Computed values

transition-state theory on HSE06-D3(BJ)//r2SCAN+rVV10 run on amorphous Al2O3 with 7.2 OH per nm², reaction O-H* + MoOCl4 → O-MoOCl3* + HCl at a full inhibitor layer of acetylacetone (enol) (bound by Hacac + OH* → C5H7O2* + H2O; 3.6 per nm²), less one molecule per cell,, 1.11 nm² cell, gas at 10 Pa (remark: not checked against measurements; from a constrained structure, not a true saddle; its electronic state is in doubt; one patch of a glass that a learned potential made; the slab has a lower form; with estimated vibrations) finished: log10 of the rate constant of the reaction from the adsorbed state in s⁻¹ (400 °C) = 12.3
transition-state theory on rev-vdW-DF2//r2SCAN+rVV10 run on Si0.5Ge0.5(100)-(2×1), with one H on each dimer atom, reaction Ge-H* + aniline → Ge-NHPh* + H2, 1.22 nm² cell, gas at 10 Pa (remark: this method missed its lab check on sticking probabilities; from a constrained structure, not a true saddle; one random arrangement of the alloy; with estimated vibrations) finished: log10 of the rate constant of the reaction from the adsorbed state in s⁻¹ (250 °C) = -6.4
transition-state theory on optB88-vdW//r2SCAN+rVV10 run on clean Mo(110), reaction [C5H14NSi]* + HfCl4 → Cl* + [C5H14NSi]HfCl3* at a full inhibitor layer of (dimethylamino)trimethylsilane (bound by SiMe3(NMe2) → SiC5H14N* + ½ H2; 2.0 per nm²), lateral cell area 1.54 nm², under 10 Pa of gas (remark: not checked against measurements; with estimated vibrations) finished: log10 of the rate constant of the reaction from the adsorbed state in s⁻¹ (250 °C) = 2.6
transition-state theory on rev-vdW-DF2//r2SCAN+rVV10 run on clean TiN(100) surface, reaction [C6H5N]H* + MoF6 → [C6H5N]MoF5* + HF at a full inhibitor layer of aniline (bound by aniline → C6H6N* + ½ H2; 4.5 per nm²), lateral cell area 1.78 nm², under 10 Pa of gas (remark: not checked against measurements; from a constrained structure, not a true saddle; the adsorbed precursor is ionized, so this holds only at about one per cell; the top may be a constrained point on the way into the layer; with estimated vibrations) finished: log10 of the rate constant of the reaction from the adsorbed state in s⁻¹ (400 °C) = -2.5
transition-state theory on optB88-vdW//r2SCAN+rVV10 run on amorphous SiO2 with 4.1 OH per 100 Å² of surface, reaction O-[C4H12NSi]* + WCl5 → O-WCl4* + [C4H12NSi]Cl at a full inhibitor layer of bis(dimethylamino)dimethylsilane (bound by SiMe2(NMe2)2 + H* → SiC4H12N* + C2H7N; 2.1 per nm²), less one molecule per cell,, lateral cell area 1.45 nm², under 10 Pa of gas (remark: not checked against measurements; one patch of a glass that a learned potential made; the reference layer relaxed to a lower form; the slab has a lower form; with estimated vibrations) finished: log10 of the rate constant of the reaction from the adsorbed state in s⁻¹ (400 °C) = -2.8
transition-state theory on optB88-vdW//r2SCAN+rVV10 run on clean Ru(0001), reaction HfCp2Cl2 → C10H9Cl2Hf* + H* (by C-H scission; HfCp2Cl2 = dichlorobis(cyclopentadienyl)hafnium) at a full inhibitor layer of butanethiol (bound by BuSH → C4H9S* + ½ H2; 5.7 per nm²), lateral cell area 1.57 nm², under 10 Pa of gas (remark: not checked against measurements; a surface atom is drawn up, over an unknown barrier; from a constrained structure, not a true saddle; the inhibitors move aside, over an unknown barrier; with estimated vibrations) finished: log10 of the rate constant of the reaction from the adsorbed state in s⁻¹ (250 °C) = -51.7
transition-state theory on rev-vdW-DF2//r2SCAN+rVV10 run on amorphous HfO2 with 6.7 OH per nm², reaction O-H* + HfCl4 → O-HfCl3* + HCl at a full inhibitor layer of trimethoxy(propyl)silane (bound by Si(nPr)(OMe)3 + H* → SiC5H13O2* + CH4O; 2.5 per nm²), 1.19 nm² cell, gas at 10 Pa (remark: not checked against measurements; from a constrained structure, not a true saddle; one patch of a glass that a learned potential made; the true top may be higher; with estimated vibrations) finished: log10 of the rate constant of the reaction from the adsorbed state in s⁻¹ (250 °C) = -2.8
transition-state theory on HSE06-D3(BJ)//r2SCAN+rVV10 run on amorphous Si3N4, surface groups: 4.3 NH2/nm² + 4.3 NH/nm², reaction [C2H2N3]* + MoO2Cl2 → Cl* + [C2H2N3]MoO2Cl at a full inhibitor layer of 1,2,4-triazole (bound by triazole + NH2* → C2H2N3* + NH3; 3.4 per nm²), less one molecule per cell,, lateral cell area 1.16 nm², under 10 Pa of gas (remark: not checked against measurements; its edge-sharing tetrahedra may be unusually reactive; one patch of a glass that a learned potential made; the slab has a lower form; with estimated vibrations) finished: log10 of the rate constant of the reaction from the adsorbed state in s⁻¹ (400 °C) = -8.1
transition-state theory on HSE06-D3(BJ)//r2SCAN+rVV10 run on amorphous Ta2O5 with 4.7 OH per 100 Å² of surface, reaction O-[C5H13O2Si]* + Ru(EtCp)2 → O-Ru(EtCp)* + [C5H13O2Si]EtCp (Ru(EtCp)2 = bis(ethylcyclopentadienyl)ruthenium) at a full inhibitor layer of trimethoxy(propyl)silane (bound by Si(nPr)(OMe)3 + H* → SiC5H13O2* + CH4O; 1.6 per nm²), less one molecule per cell,, lateral cell area 1.27 nm², under 10 Pa of gas (remark: not checked against measurements; from a constrained structure, not a true saddle; one patch of a glass that a learned potential made; the slab has a lower form; with estimated vibrations) finished: log10 of the rate constant of the reaction from the adsorbed state in s⁻¹ (250 °C) = -45.2
transition-state theory on HSE06-D3(BJ)//r2SCAN+rVV10 run on OH-covered Cu2O(100) (5.6 bridging OH per nm²), a model for native Cu oxide, reaction O-H* + Ru(EtCp)2 → O-Ru(EtCp)* + EtCpH (Ru(EtCp)2 = bis(ethylcyclopentadienyl)ruthenium), lateral cell area 1.43 nm², under 10 Pa of gas (remark: r2SCAN+rVV10 missed its lab check on sticking probabilities; with estimated vibrations) finished: log10 of the rate constant of the reaction from the adsorbed state in s⁻¹ (250 °C) = -9.9
transition-state theory on optB88-vdW//r2SCAN+rVV10 run on clean W(110), reaction [C5H14NSi]* + AlMe3 → Me* + [C5H14NSi]AlMe2* (AlMe3 = trimethylaluminium) at a full inhibitor layer of (dimethylamino)trimethylsilane (bound by SiMe3(NMe2) → SiC5H14N* + ½ H2; 2.0 per nm²), lateral cell area 1.48 nm², under 10 Pa of gas (remark: not checked against measurements; from a constrained structure, not a true saddle; with estimated vibrations) finished: log10 of the rate constant of the reaction from the adsorbed state in s⁻¹ (250 °C) = 9.3
transition-state theory on HSE06-D3(BJ)//r2SCAN+rVV10 run on amorphous TiO2 with 4.1 OH per 100 Å² of surface, reaction O-H* + Ru(tmm)(CO)3 → O-Ru(CO)3(tmm·H)* (Ru(tmm)(CO)3 = tricarbonyl(trimethylenemethane)ruthenium) at a full inhibitor layer of butanethiol (bound by BuSH + OH* → C4H9S* + H2O; 2.7 per nm²), lateral cell area 1.46 nm², under 10 Pa of gas (remark: not checked against measurements; a higher saddle may lie on the way; a surface atom is drawn up, over an unknown barrier; an unconfirmed saddle; one patch of a glass that a learned potential made; with estimated vibrations) finished: log10 of the rate constant of the reaction from the adsorbed state in s⁻¹ (250 °C) = -4.9
transition-state theory on rev-vdW-DF2//r2SCAN+rVV10 run on AlN(0001), with NH2 on three in four of the top Al atoms and NH3 on the rest, carrying the product of N-H* + Mo(NtBu)2(NMe2)2 → N-Mo(NtBu)2(NMe2)* + HNMe2, reaction Mo(NtBu)2(NMe2)* + H2 → MoH(NtBu)(NHtBu)(NMe2)*, lateral cell area 1.00 nm², under 10 Pa of gas (remark: not checked against measurements; the polar slab has an unscreened field; the precursor's own reaction is doubtful; with estimated vibrations) finished: log10 of the rate constant of the reaction from the adsorbed state in s⁻¹ (250 °C) = -7.7
transition-state theory on ωB97M-V//r2SCAN+rVV10 run on Si(100)-(2×1) with two H per dimer, one on each dimer atom, reaction Si-H* + HfCp(OMe)3 → Si-Hf(C5H5)(OMe)2* + MeOH (HfCp(OMe)3 = (cyclopentadienyl)trimethoxohafnium), lateral cell area 1.18 nm², under 10 Pa of gas (remark: r2SCAN+rVV10 missed its lab check on sticking probabilities; with estimated vibrations) finished: log10 of the rate constant of the reaction from the adsorbed state in s⁻¹ (250 °C) = -0.9
transition-state theory on rev-vdW-DF2//r2SCAN+rVV10 run on amorphous MoO3 with an OH density of 4.1 nm⁻², as a model of native Mo oxide, reaction aniline → NHPh* + H* (by N-H scission), lateral cell area 1.46 nm², under 10 Pa of gas (remark: this method missed its lab check on sticking probabilities; a spin crossing wasn't calculated; an electron probably moves on adsorption; its electronic state is in doubt; one patch of a glass that a learned potential made; the adsorbed molecule is an ion; the path was followed in a higher electronic state; with estimated vibrations) finished: log10 of the rate constant of the reaction from the adsorbed state in s⁻¹ (250 °C) = 1.1
transition-state theory on HSE06-D3(BJ)//r2SCAN+rVV10 run on hydroxylated m-ZrO2(-111) with 4.5 bridging OH/nm², reaction [C2H3O2]* + MoCl5 → Cl* + [C2H3O2]MoCl4* at a full inhibitor layer of acetic acid (bound by AcOH + OH* → C2H3O2* + H2O; 4.5 per nm²), less one molecule per cell,, lateral cell area 1.33 nm², under 10 Pa of gas (remark: not checked against measurements; from a constrained structure, not a true saddle; the true top may be higher; with estimated vibrations) finished: log10 of the rate constant of the reaction from the adsorbed state in s⁻¹ (400 °C) = 12.4